First-principles data

Q: What does r2SCAN give for PdCuZn2 [Fm-3m]?
A: The magnetic moment is 0.00 Bohr magnetons per atom.

Task: estimate the r²SCAN+rVV10 result for the (100) surface plane of Ba2ZnP2 [Ibam].
Answer: ionisation potential from a semi-local functional 2.69 eV and CBM depth below vacuum (semi-local functional) 1.84 eV

Task: estimate the DD-RSH-CAM with spin-orbit coupling result for CsSiBr3 [P21/m].
Answer: calculated energy band gap 5.32 eV

Q: What does HSE06 give for orthorhombic antiperovskite Ca3AsN?
A: The calculated minimum direct band gap is 1.68 eV.

Q: What does RPBE give for Mo5SiSb2 [I4/mcm] (compare: mixture)?
A: The GGA-RPBE atomic volume is 16.79 A^3/atom and the ΔE_f (RPBE) is 0.107 eV atom⁻¹.

Task: estimate the rev-vdW-DF2 result for Ge2SeS [P21/m].
Answer: cell volume per atom 22.3 A^3/atom

Task: estimate the r²SCAN+rVV10 result for CsCdPO4 [P63] (gap: HSE06, wavelength: 589, thickness: 500).
Answer: calculated Kane energy E_P of the lowest direct interband transition 0.00 eV

Task: estimate the r2SCAN result for Si: silicon with 4 C added, structure 827dd1.
Answer: energy relative to the starting structure -6.11 eV